First-principles data

[DD-RSH-CAM] C [Fd3̄m], Y_{C} center (remark: this method missed its lab check): lowest stable charge state = -1 e
[DD-RSH-CAM] hexagonal CdS, Si_{S} center (remark: a further charge may be stable; a charge may not be stable): lowest stable charge state = -2 e